crystal & symmetry & experimental value & functional & remark & result \\
\hline
orthorhombic AgCuZn & Imm2, orthorhombic & - & r2SCAN & - & absorption cross section per particle volume (C$_{abs}$/V) for a small sphere immersed in water, 400 to 700 nm 35 μm²/μm³; absorption cross section per particle volume (C$_{abs}$/V) for a small sphere immersed in water, 700 to 1350 nm 0.85 μm²/μm³ \\
AgMnF6 & P-1 & - & r2SCAN+U & - & net magnetization 0.2 μB/atom \\
Y2Ni & C2/m & - & r2SCAN & - & DOS at E$_{F}$ 0.85 per eV per atom \\
C12H16N2O5 & P-1 & - & r2SCAN+rVV10 & - & avg. Bader vol. (C) 8.1 Å3; avg. Bader vol. (H) 5.2 Å3; avg. Bader vol. (O) 16.9 Å3; avg. Bader vol. (N) 15.2 Å3 \\
CsCl-type RhY & - & formation enthalpy = -152 kJ/mol (298 K, high temperature calorimetry) & r2SCAN & - & formation enthalpy -0.9 eV per atom \\
orthorhombic Ag$_{5}$BiY$_{6}$ & Immm, orthorhombic & - & r2SCAN & metallic, and in good metals electrons carry most of the heat & Pugh's ratio B/G 2.74; longitudinal sound velocity v$_{L}$ 3.78 km/s; v$_{t}$ 1.87 km/s; Debye-averaged speed of sound 2.10 km/s; θ$_{Debye}$ 215 K; minimum lattice thermal conductivity κ$_{min}$ 0.49 W/(m K) \\
rhombohedral AlB$_{2}$GaO$_{6}$ & R$\bar{3}$, rhombohedral & - & r2SCAN & - & elastic stiffness constant C$_{15}$ 1.1 GPa \\
monoclinic HgO$_{8}$P$_{2}$Pu & C2/m, monoclinic & - & r2SCAN+U & - & Pu magnetic moment 3.56 Bohr magnetons \\
rhombohedral Fe$_{4}$Hf$_{3}$Sc & R$\bar{3}$m, rhombohedral & - & r2SCAN & - & unscreened plasma energy of the conduction electrons 4.53 eV; position of the lowest plasmon resonance 15.93 eV; solar absorptance of an opaque sample 48 %; T$_{lum}$ (film thickness 10 nm) 22 %; hyperbolic spectral bandwidth Δ(ħω) 0.00 eV; average interband ε₂ between 800 and 2500 nm 9.9 \\
monoclinic CoNiPd$_{3}$ & P2$_{1}$/m, monoclinic & - & r2SCAN & - & volume per atom 13 Å³/atom \\
CaGeSi & P2/m & - & r2SCAN & - & EFG tensor eigenvalue V$_{zz}$ for Ge -7.85 ×10²¹ V/m²; Ge quadrupolar asymmetry parameter η$_{Q}$ 0.36; abs(C$_{Q}$) for Ge 37.2 MHz; Ge NQR frequency ν$_{NQR}$ (highest line) 6.14 MHz; EFG tensor eigenvalue V$_{zz}$ for Si -3.23 ×10²¹ V/m²; Si quadrupolar asymmetry parameter η$_{Q}$ 0.31 \\
triclinic GeNi$_{4}$Pt$_{2}$ & P1, triclinic & - & r2SCAN & - & DOS at E$_{F}$ with SOC 1.01 per eV per atom \\